First-principles data

Calculations on the reaction MoOF4* + H* → MoOF3* + HF* on Mo(110) with rev-vdW-DF2 (remark: this method missed its lab check; the saddle is only one stage's, and another may be higher; DFT didn't follow the whole path) yield an Ea relative to separately adsorbed reactants of 1.47 eV.
With optB88-vdW//rev-vdW-DF2, we obtain for the conversion of adsorbed CH3CH and adsorbed oxygen into adsorbed CH3C and adsorbed OH on Ru(0001) (remark: the same calculation in rev-vdW-DF2 missed its lab check) an Ea relative to separately adsorbed reactants of 1.59 eV.